{"formula": "BaAg2Zn2", "sg": "I4/mmm", "case": "(100) surface, 4.7 Å film", "xc": "HSE", "calculated bandgap [eV]": 0.0}
{"formula": "In-Sn compound InSn₃", "sg": "#187", "case": "(112̄0) facet, 6.6 Å thick layer", "xc": "GGA-PBEsol", "calculated bandgap [eV]": 0.0}
{"formula": "ordered Ga₀.₅Al₀.₅Sb", "sg": "#122", "xc": "HSE", "calculated bandgap [eV]": 1.4}
{"formula": "Cr-Mn-Al compound CrMnAl₂", "case": "(110) surface slab, ~10 Å thick, outermost Al replaced by Cd", "xc": "HISS", "calculated bandgap [eV]": 0.0}
{"formula": "BaSnCuSe3", "case": "(001) film, about 9 Å thick (on the ordered crystal's own axes)", "xc": "N12-SX", "calculated bandgap [eV]": 0.0}
{"formula": "In₄NP₃", "case": "(112̄0) surface slab, thickness t ≈ 10 Å", "xc": "GGA-PBEsol", "calculated bandgap [eV]": 0.6}
{"formula": "yttrium sulfide YS₂", "sg": "#2", "xc": "HSE", "calculated bandgap [eV]": 2.9}
{"formula": "Au-Zn-Al compound Au₅Zn₂Al₂", "sg": "#12", "case": "(001) facet, 15.5 Å thick layer", "xc": "HSE12s", "calculated bandgap [eV]": 0.0}
{"formula": "antifluorite Mg₂Ge", "sg": "#225", "xc": "HSE", "calculated bandgap [eV]": 0.5, "experiment": "band gap = 0.54 eV (antifluorite, 298 K)"}
{"formula": "tin oxide SnO₂", "sg": "#62", "xc": "MVS", "calculated bandgap [eV]": 2.5, "experiment": "SnO2 (phase not stated): band gap = 3.6 eV (macroscopic bulk)"}
{"formula": "scandium zinc aluminum silicide Sc₃ZnAl₃Si₂", "sg": "#189", "case": "(101̄0) facet, 5.8 Å thick layer", "xc": "HISS", "calculated bandgap [eV]": 0.0}
{"formula": "rubidium magnesium zinc selenide Rb₂MgZn₂Se₄", "sg": "#12", "case": "(010) facet, 6.0 Å thick layer", "xc": "r²SCAN", "calculated bandgap [eV]": 1.2}
{"formula": "cesium aluminum telluride CsAlTe₂", "sg": "#140", "case": "(100) facet, 9.0 Å thick layer", "xc": "MGGAC", "calculated bandgap [eV]": 3.4}
{"formula": "cadmium cobalt fluoride CdCo₂F₆", "sg": "#162", "case": "(101̄0) facet, 13.4 Å thick layer", "xc": "HISS", "calculated bandgap [eV]": 5.2}
{"formula": "GaAl₂BN₄", "sg": "#82", "case": "(100) facet, 8.5 Å thick layer", "xc": "HSE", "remark": "doubtful: a missing or small moment may come from starting with too little spin, or none", "calculated bandgap [eV]": 0.5}
{"formula": "lead selenide PbSe", "sg": "#194", "xc": "HSE", "calculated bandgap [eV]": 0.1, "experiment": "PbSe (Fm-3m): band gap = 0.28 eV (direct)"}
{"formula": "MgZn2Sn5O8", "sg": "Pmm2", "xc": "HSE", "calculated bandgap [eV]": 1.8}
{"formula": "indium aluminum antimonide In₂AlSb₃", "sg": "#8", "case": "(010) facet, 5.8 Å thick layer", "xc": "HSE", "calculated bandgap [eV]": 0.0}
{"formula": "hafnium platinum selenide Hf₃Pt₂Se₁₀", "sg": "#12", "case": "freestanding sheet, N = 2 layers", "xc": "HSE06+D3", "calculated bandgap [eV]": 1.3}
{"formula": "Ti-Fe-Ni compound Ti₄FeNi", "case": "(110) surface slab, ~8 Å thick, outermost Fe replaced by Co", "xc": "r²SCAN", "calculated bandgap [eV]": 0.0}
{"formula": "Sc-Co-Cu compound Sc₃CoCu₂", "sg": "#65", "case": "(010) facet, 6.7 Å thick layer", "xc": "HSE", "calculated bandgap [eV]": 0.0}
{"formula": "Ti3MoCu2", "sg": "P4/mmm", "case": "(110) surface, 6.7 Å film", "xc": "HSE", "calculated bandgap [eV]": 0.0}
{"formula": "ordered Mg₀.₆Hg₀.₄Se", "sg": "#119", "case": "(100) facet, 4.3 Å thick layer", "xc": "HSE", "calculated bandgap [eV]": 2.4}
{"formula": "Mg-Cu-In compound MgCu₂In", "case": "(110) surface slab, thickness t ≈ 11 Å", "xc": "HSE", "calculated bandgap [eV]": 0.0}
{"formula": "scandium gallium oxide ScGaO₃", "sg": "#194", "case": "(101̄0) facet, 5.7 Å thick layer", "xc": "r2SCAN+rVV10", "calculated bandgap [eV]": 1.8}
{"formula": "Ta2W2O11", "sg": "R-3m", "case": "sheet, 1 layer", "xc": "r2SCAN+D3(BJ)", "calculated bandgap [eV]": 3.5}
{"formula": "Pd-Au-In compound PdAu₄In", "sg": "#12", "case": "(100) facet, 8.7 Å thick layer", "xc": "HSE", "calculated bandgap [eV]": 0.0}
{"formula": "Y-Cu-Al-Ga compound Y₂Cu₄AlGa₃", "sg": "#38", "xc": "GGA-PBEsol", "calculated bandgap [eV]": 0.0}
{"formula": "uranium tungsten carbide UWC₂", "sg": "#62", "case": "(001) facet, 11.0 Å thick layer", "xc": "HSE", "calculated bandgap [eV]": 0.0}
{"formula": "Rh2Pt", "sg": "I4/mmm", "case": "(100) surface, 9.5 Å film", "xc": "HSE", "calculated bandgap [eV]": 0.0}
{"formula": "strontium yttrium gold sulfide SrYAuS₃", "sg": "#11", "xc": "M08-SO", "calculated bandgap [eV]": 3.3}
{"formula": "LaY4Al5", "sg": "P4/mmm", "case": "(101) surface, 10.6 Å film", "xc": "rev-vdW-DF2", "calculated bandgap [eV]": 0.0}